{"compound": "AsSe", "space_group": "P63/mmc", "system": "at 4.5 GPa", "method": "DFT (r2SCAN)", "remark": "doubtful: it includes the strain energy of another functional's geometry", "ΔH relative to Cmc21 [meV/atom]": 299.6}